{"formula": "CuPtAl₂ intermetallic", "sg": "#65", "xc": "HSE06", "remark": "doubtful", "Fermi velocity averaged over the Fermi surface [10⁵ m/s]": 12.50}
{"formula": "MgAu₂Sn intermetallic", "sg": "#123", "xc": "r²SCAN", "remark": "doubtful", "Fermi velocity averaged over the Fermi surface [10⁵ m/s]": 12.28}
{"formula": "MgPt2In", "sg": "P4/mmm", "xc": "r²SCAN", "remark": "doubtful", "Fermi velocity averaged over the Fermi surface [10⁵ m/s]": 10.13}
{"formula": "La₂RuPd intermetallic", "sg": "#123", "xc": "HSE06", "remark": "doubtful", "Fermi velocity averaged over the Fermi surface [10⁵ m/s]": 4.847}
{"formula": "Ca3Al", "sg": "Pm-3m", "xc": "LDA", "Fermi velocity averaged over the Fermi surface [10⁵ m/s]": 2.171, "arithmetic mean of the Voigt and Reuss shear moduli [GPa]": 10.05, "polycrystalline Young's modulus (Hill) [GPa]": 26.87, "ν_H": 0.336}
{"formula": "Ba₂SiGe", "sg": "#38", "xc": "LDA", "remark": "doubtful", "Fermi velocity averaged over the Fermi surface [10⁵ m/s]": 2.965}
{"formula": "SrZn₂In intermetallic", "sg": "#216", "case": "at the lattice parameters of SrMg₂In", "xc": "r²SCAN", "remark": "doubtful", "Fermi velocity averaged over the Fermi surface [10⁵ m/s]": 8.507}
{"formula": "BaCu₃ intermetallic", "sg": "#166", "xc": "r²SCAN", "remark": "doubtful", "Fermi velocity averaged over the Fermi surface [10⁵ m/s]": 4.742}